1. Al<sub>2</sub>Fe (Fddd), non-spin-polarized: r2SCAN bulk modulus B<sub>0</sub> 162 GPa
2. InRu<sub>2</sub>Sb<sub>5</sub> (C2/m): r²SCAN+rVV10 V/N 25.5 Å³ per atom
3. F<sub>2</sub>NbTe (R-3): r²SCAN+rVV10 V/N 22.0 Å³ per atom
4. AlAuSi<sub>2</sub> (C2/m): r2SCAN V/N 18.9 Å³ per atom
5. CdFr<sub>2</sub>MgNd<sub>2</sub>Po<sub>6</sub>(101) surface (Amm2): r2SCAN (remark: perhaps lowered by a distortion) specific surface energy 0.28 J/m²
6. SrScCoRuAg (I4/mmm): r2SCAN largest atomic magnetic moment 1.81 Bohr magnetons, magnitude of the spin polarization at the Fermi level 0.00 %
7. HgAsO3 (P-31m): r²SCAN+rVV10 E<sub>form</sub> -1.09 eV/atom
8. W2FePd (P4/mmm): r2SCAN E<sub>form</sub> 0.18 eV/atom
9. GeO<sub>6</sub>Tc<sub>2</sub>(001) surface (P4<sub>2</sub>/mnm): r2SCAN specific surface energy 1.76 J/m²
10. Au<sub>3</sub>S<sub>3</sub>Sb (R3c): r²SCAN+rVV10 crystallographic density D<sub>x</sub> 8.74 g/cm^3, cohesion energy 3.50 eV/atom
11. Tl4O(CO3) (P21/m): r2SCAN E<sub>form</sub> -1.00 eV/atom
12. hcp Co: r2SCAN (remark: not an altermagnet) maximum spin polarization of the current over all directions 0.00 %, maximal altermagnetic spin-splitting energy 0.00 eV, average altermagnetic spin splitting 0.000 eV
13. BeNa<sub>2</sub>O<sub>2</sub> (Ibam): r2SCAN E<sub>form</sub> -2.08 eV/atom
14. C<sub>5</sub>HB<sub>2</sub>N<sub>2</sub> (R-3m): r²SCAN+rVV10 bulk modulus B<sub>0</sub> 148 GPa
15. Cu<sub>2</sub>NiO<sub>5</sub>W (P-1): PET-OMat, harmonic, on a structure that the potential relaxed and DFT didn't lowest Γ-point optical phonon frequency from a machine-learned potential (negative if imaginary) 8 cm⁻¹, highest Γ-point phonon frequency without LO-TO splitting (machine-learning potential) 858 cm⁻¹, MLIP-predicted frequency of the softest cell-doubling mode (negative for an unstable mode) -27 cm⁻¹, wavenumber of the largest imaginary mode from a machine-learned force field (written as negative, 0 if absent) -27 cm⁻¹, maximum phonon frequency (machine-learning potential) 860 cm⁻¹
16. Li<sub>3</sub>RbS<sub>4</sub>Ti (P-1): HSEsol calculated electronic band gap 3.42 eV
17. hexagonal FeO<sub>3</sub>Sc: r²SCAN+U energy gain of the most stable altermagnetic configuration over the lowest non-altermagnetic one 0.0 meV per magnetic atom
18. Fe8Ti3O16 (I-42d): r²SCAN+U calculated electronic band gap 0.94 eV
19. Co<sub>13</sub>Cu<sub>5</sub>Y<sub>6</sub> (Amm2): r2SCAN (remark: the magnetic order is undecided) magnetic moment per atom 0.66 Bohr magnetons per atom
20. BaS<sub>2</sub>Se<sub>2</sub>Ta<sub>2</sub> (Pmm2): r²SCAN+rVV10 G-modulus 38 GPa, elastic modulus 97 GPa
21. Pb3ZrO5 (P21/c): r²SCAN+rVV10 V/N 17.1 Å³ per atom
22. MoNb<sub>2</sub>O<sub>6</sub> (P-42<sub>1</sub>m): r2SCAN V/N 11.7 Å³ per atom
23. AuCsGeS<sub>4</sub>(113) surface (P4<sub>2</sub>/mnm): r2SCAN (remark: perhaps lowered by a distortion) specific surface energy 0.25 J/m²
24. AgSbSr (P6<sub>3</sub>/mmc): r²SCAN+rVV10 G-modulus 32 GPa, elastic modulus 80 GPa